olivine-type sodium lutetium germanate by r2SCAN0, of the electrons alone, at long wavelengths -> birefringence 0.032, index of refraction 1.695
rhombohedral InCr₃Tc₂Se₈ (space group R-3m) by PBEsol+U, of the electrons alone, at long wavelengths -> birefringence 0.201, index of refraction 4.774
tetragonal calcium wolframate by r2SCANh, of the electrons alone, at long wavelengths -> birefringence 0.009, index of refraction 1.862 [observed: size of the birefringence 0.017 (scheelite, at 589 nm), refractive index 1.918 (scheelite, at 589 nm)]
tetragonal gadolinium orthovanadate (space group I4₁/amd) by HSE06, on the structure from r2SCAN+U, of the electrons alone, at long wavelengths -> birefringence 0.184, index of refraction 1.957
trigonal AlGeO₃ (space group P-31m) by r2SCAN, of the electrons alone, at long wavelengths -> birefringence 0.091, index of refraction 1.818
tetragonal zinc antimonite (space group P4₂/mbc) by r2SCAN, of the electrons alone, at long wavelengths -> birefringence 0.070, index of refraction 2.122
monoclinic ZrSi₂O₆ (space group C2/c) by r2SCANh, of the electrons alone, at long wavelengths -> birefringence 0.053, index of refraction 1.704
monoclinic SrMgB₂O₅ (space group P2₁/c) by r2SCAN, of the electrons alone, at long wavelengths -> birefringence 0.080, index of refraction 1.662
Si3As4 (space group P-43m) by r2SCANh, of the electrons alone, at long wavelengths -> birefringence 0.000, index of refraction 3.504
orthorhombic Ca₃In₂O₆ (space group Pmc2₁) by r2SCAN, of the electrons alone, at long wavelengths -> birefringence 0.049, index of refraction 1.975
triclinic CdGe₂O₅ (space group P-1) by r2SCAN, of the electrons alone, at long wavelengths -> birefringence 0.060, index of refraction 1.971
tetragonal Ba₂CuScO₄ (space group P4/mmm) by r2SCAN0, of the electrons alone, at long wavelengths -> birefringence 0.031, index of refraction 1.973
trigonal Ba₃Lu₂MoO₉ (space group P-3m1) by r2SCAN, of the electrons alone, at long wavelengths -> birefringence 0.008, index of refraction 2.174
orthorhombic Ca₂HfO₄ (space group Pbam) by r2SCAN0, of the electrons alone, at long wavelengths -> birefringence 0.070, index of refraction 1.842
monoclinic (CH₇N₄)₂(C₃H₂N₈) (space group P2₁) by r2SCAN, of the electrons alone, at long wavelengths -> birefringence 0.173, index of refraction 1.600
chalcopyrite silver gallium diselenide (space group I-42d) by r2SCANh, of the electrons alone, at long wavelengths -> birefringence 0.032, index of refraction 2.646 [observed: size of the birefringence 0.033 (at 10600 nm), refractive index 2.57 (chalcopyrite)]
K2NiF4-type dicalcium germanate (space group I4/mmm) by r2SCAN0, of the electrons alone, at long wavelengths -> birefringence 0.014, index of refraction 1.829
trigonal BaSr₂O₃ (space group P-3m1) by r2SCANh, of the electrons alone, at long wavelengths -> birefringence 0.002, index of refraction 1.879
magnesiochromite (magnesium chromite) by HSE06, on the structure from r2SCAN+U, of the electrons alone, at long wavelengths -> birefringence 0.000, index of refraction 1.996 [observed: refractive index 2 (picrochromite, cubic, at 589 nm)]
β-gallia (space group C2/m) by r2SCAN0, of the electrons alone, at long wavelengths -> birefringence 0.036, index of refraction 1.848 [observed: refractive index 1.92 (at 589 nm)]
ZnS (space group R3m) by B3LYP, of the electrons alone, at long wavelengths -> birefringence 0.015, index of refraction 2.273 [observed: ZnS (phase not stated): refractive index 2.356 (Ag-activated); ZnS (wurtzite, P63mc): size of the birefringence 0.02]
MgZn2S3 (space group Cmc21) by HSEsol, of the electrons alone, at long wavelengths -> birefringence 0.023, index of refraction 2.161
orthorhombic CaLu₂O₄ (space group Pnma) by r2SCAN, of the electrons alone, at long wavelengths -> birefringence 0.060, index of refraction 1.998
alpha-monocalcium silicate (space group C2/c) by r2SCAN, of the electrons alone, at long wavelengths -> birefringence 0.041, index of refraction 1.652 [observed: CaSiO3 (phase not stated): refractive index 1.62; CaSiO3 (wollastonite, triclinic, P-1): size of the birefringence 0.014 (at 589 nm, natural mineral)]